First-principles data

an optimally tuned hybrid (PBE-based, with a spin-orbit correction) gives Ta2O5 (C2, #5) a theoretical Eg,dir − Eg,fund (OT hybrid functional) of 0.51 eV.
r²SCAN predicts that Ca3SiBr2 (C2/m) has a ρ_calc of 2.90 g cm⁻³, an E_compound − E_competing phases of 32 meV per atom and a cohesive energy (E_coh) of 3.67 eV/atom.
r²SCAN+rVV10 gives Si2Te (Pmmn, #59) a ΔHf of 0.07 eV/atom.
r²SCAN predicts that Mg6Ge2Si (Immm, #71) has a net spin moment of 0.00 μB/atom.
the RPA on the bulk modulus (on r²SCAN's orbitals) predicts that Sc2OsAu (Fm-3m, #225) has a random phase approximation (RPA) bulk modulus B of 149.6 GPa.
r²SCAN gives Hg2CdTe2Se (Imm2, #44) a modulus of elasticity in shear of 14 GPa and an elastic modulus of 38 GPa.
r²SCAN predicts that monoclinic ScOF (P21/c, #14) has a ρ_calc of 3.87 g cm⁻³, an E_compound − E_competing phases of -28 meV per atom and a cohesive energy (E_coh) of 6.66 eV/atom.
r²SCAN+rVV10 gives Hf3GeO8 (I-42m) a ΔHf of -3.37 eV/atom.
r²SCAN gives LaTi2Pd2 (C2/m) a ρ_calc of 7.09 g cm⁻³, an E_compound − E_competing phases of 175 meV per atom, a cohesive energy (E_coh) of 4.73 eV/atom and a total DOS at the Fermi energy of 0.82 per eV per atom.
r²SCAN gives Rh2Sn (Pnma, #62) (remark: the magnetic order is undecided) a max. atomic moment of 0.21 μ_B, a saturation magnetization of 0.08 T, an abs(P(EF)) of 25 % and a magnetic energy difference ΔE = E_other − EFM (lowest-energy other order) of 4 meV per magnetic atom.
r²SCAN gives Fe3Ge (Pm-3m, #221) a modulus of elasticity in shear of 74 GPa and an elastic modulus of 193 GPa.
r²SCAN gives the (10-14) surface of SrCd(CO3)2 (R-3) an ionisation energy of 6.31 eV.
r²SCAN predicts that the (101) face of Bi4Ta2O11 (P-1, #2) has an E_surf of 0.52 J/m².
r²SCAN predicts that CaFe2As2 (I4/mmm, #139) has a V/N of 18.6 A^3/atom.
diffusion Monte Carlo on cohesion (with LDA's fixed nodes, against r²SCAN) gives Sr3SbBO3 (P63/mmc) a diffusion Monte Carlo correction to the cohesive energy of -0.10 eV/atom.
r²SCAN+U gives Ba2MgFe2B2P4O18 (P1, #1) a ΔHf of -2.73 eV/atom.
r²SCAN gives CaCo2GeN (Cmcm, #63) a ΔHf of -0.51 eV/atom.
HSE predicts that LaScGe2O7 (C2) has a theoretical lowest direct bandgap of 5.84 eV, a ρ_calc of 4.85 g cm⁻³ and an E_compound − E_competing phases of 2 meV per atom.
r²SCAN+U predicts that the (11-2) surface of MnGaF5 (C2/c) has an ionisation energy of 7.27 eV.
r²SCAN predicts that BaSr2(AsO4)2 (R-3m, #166) has a V/N of 14.4 A^3/atom.
r²SCAN gives MgTiNi (P4/nmm, #129) a modulus of elasticity in shear of 43 GPa and an elastic modulus of 110 GPa.
DD-r²SCANH with spin-orbit coupling predicts that CdAl4As4S (R3m, #160) has a theoretical band gap Eg of 2.45 eV.
r²SCAN+U predicts that Ba2La2Co4O11 (Pmmm, #47) has a net spin moment of 0.00 μB/atom.
r²SCAN+U predicts that NiGaCrO4 (P4122) has a max. atomic moment of 2.43 μ_B, a saturation magnetization of 0.00 T and a magnetic energy difference ΔE = E_other − EFM (lowest-energy other order) of -8 meV per magnetic atom.
r²SCAN predicts that Sc4SbS3 (P63/mmc, #194) has a modulus of elasticity in shear of 57 GPa and an elastic modulus of 143 GPa.
r²SCAN+rVV10 predicts that BaSI (C2/m, #12) has a ρ_calc of 4.59 g cm⁻³, an E_compound − E_competing phases of 47 meV per atom and a cohesive energy (E_coh) of 4.12 eV/atom.
GGA-PBEsol predicts that MgCu2-type SrPt2 (compare: elements) has a V0 (PBEsol) of 19.43 A^3/atom and a formation energy calculated with the PBEsol functional of -0.842 eV/atom.
r²SCAN+rVV10 predicts that Li2MgH4 (Pbam, #55) has a modulus of elasticity in shear of 32 GPa and an elastic modulus of 75 GPa.
r²SCAN gives the (001) face of GdFeAl4 (P21/m, #11) a WF of 4.15 eV.
Measurements on Co9Se8 (Fm-3m) find a formation enthalpy of -617.6 kJ/mol (298.15 K, direct synthesis calorimetry). r²SCAN predicts that pentlandite-type Co9Se8 has a ΔHf of -0.20 eV/atom.
r²SCAN predicts that the (110) face of La12Ni6Te (Im-3, #204) (no spin) has an E_surf of 0.71 J/m².
r²SCAN+rVV10 predicts that CaB2C6 (P6/mmm, #191) has a ρ_calc of 2.17 g cm⁻³, an E_compound − E_competing phases of 38 meV per atom, a cohesive energy (E_coh) of 6.99 eV/atom and a total DOS at the Fermi energy of 0.04 per eV per atom.